DFT results

Calculations on the (0 0 1) facet of KCN (Pmmn, #59) (21.1 Å film) with DFT (PBEsol) yield an electron affinity χ of 1.95 eV.

Calculations on the (010) surface of Ga2S3 (Cm) (7.3 Å film) with HSEsol (remark: doubtful: the cells may differ in a second way, such as a distortion that only some of them made, so their differences needn't come from the stated change) yield an electron affinity χ of 3.59 eV.

With PBEsol+DMFT, we obtain for Fe6NiPtN2 (Fm-3m) a largest persistent d-electron local moment in the paramagnet of 1.904 Bohr magnetons, a largest instantaneous d-shell magnetic moment of 2.438 Bohr magnetons and a quasiparticle mass enhancement factor m*/m_b of 4.278.

Calculations on the (0 0 1) facet of Ca2Ir2GaAl (C2/c, #15) (8.3 Å film) with BLYP yield a work function of 2.74 eV.

With HSE06 hybrid DFT, we obtain for the neutral Zn self-interstitial in InGaZnO4 (R3m, #160) (28-atom cell, from the pure elements) (remark: doubtful: it includes the strain energy of another functional's geometry) a formation enthalpy of 4.39 eV.

With HISS, we obtain for the (001) surface of FePSe (P21/c) (10.6 Å film) an electron affinity χ of 4.39 eV.

With r2SCAN+SOC, we obtain for Bi incorporated on the W sublattice (site 1 of 4) in Nb2W2CN3 (P3m1, #156) (8.33% Bi) a density of electronic states g(E) within roughly 0.4 eV on either side of the Fermi level of 0.259 states/eV per atom.

Calculations on Mo incorporated on the Ti sublattice in Ti2NbSn (P4/mmm, #123) (1 in 16) with r2SCAN+SOC yield a density of electronic states g(E) within roughly 0.4 eV on either side of the Fermi level of 0.766 states/eV per atom.